Computed values

Q: What does harmonic transition-state theory on RPBE//rev-vdW-DF2 give for the reaction Mo(CH3NCH2)* → Mo* + CH3NCH2* on Mo(111)?
A: The log10 of the forward rate constant in s⁻¹ (200 °C) is 7.5, the log10 of the forward rate constant in s⁻¹ (300 °C) is 8.5, the log10 of the forward rate constant in s⁻¹ (400 °C) is 9.2 and the log10 of the backward rate constant in s⁻¹ (300 °C, per site at unit coverages) is 8.5.

Q: What does harmonic transition-state theory on r2SCAN+rVV10//rev-vdW-DF2 give for the elementary step MoO₂Br* → MoOBr* + O* on β-Mo₂N(001) (Mo/N termination) (remark: the same calculation in rev-vdW-DF2 missed its lab check on barriers)?
A: The log10 of the forward rate constant in s⁻¹ (200 °C) is 1.6, the log10 of the forward rate constant in s⁻¹ (300 °C) is 3.6, the log10 of the forward rate constant in s⁻¹ (400 °C) is 5.0 and the log10 of the backward rate constant in s⁻¹ (300 °C, per site at unit coverages) is 5.8.